First-principles data

With LDA, we obtain for LiSb3O8 (P2) a total magnetic moment per atom of 0.0 μ_B/atom.

With r2SCAN+U, we obtain for PmNiO3 (Imma) a formation energy from the elements of -2.4 eV atom⁻¹.

Calculations on TmIr3B4 (P6_3/m) with PBE (remark: 4f moments left out) yield a total magnetic moment per atom of 0.0 μ_B/atom.

Calculations on Ta3W3Ge2 (R32) with r²SCAN yield a total magnetic moment per atom of 0.0 μ_B/atom.

With r²SCAN, we obtain for Na4NiO4 (P-1) a volume per atom of 13 Å3/atom.

With r²SCAN, we obtain for Ba2Cr3NiAs4 (C2/m) a ρ of 5.97 g/cm3, an E_coh per atom of 3.79 eV atom⁻¹ and a density of states at the Fermi level of 0.58 per eV per atom.

Calculations on LuNi2Al3 (P6/mmm) with r²SCAN yield a ρ of 6.78 g/cm3, a decomposition energy ΔE_d (compound minus competing phases) of 2 meV per atom, an E_coh per atom of 4.75 eV atom⁻¹ and a density of states at the Fermi level of 0.37 per eV per atom.

Calculations on GdCdAl3 (I4mm) with r²SCAN yield a ρ of 5.61 g/cm3, a decomposition energy ΔE_d (compound minus competing phases) of 98 meV per atom, an E_coh per atom of 3.44 eV atom⁻¹ and a density of states at the Fermi level of 0.38 per eV per atom.

With r2SCAN+U, we obtain for MgMnF6 (R-3) a magnetization of 0.37 T and an energy by which FM order is favored over the best competing order of 0.0 meV per magnetic atom.

With HSE06, we obtain for pyrite-type PtAs2 a theoretical lowest direct bandgap of 1.44 eV.

With HSE06, we obtain for LiAgAl2Te4 (I-4) a theoretical VBM–CBM gap of 2.8 eV.

Calculations on PdTeBr8 (C2/m) with r2SCAN+rVV10 yield a volume per atom of 31 Å3/atom.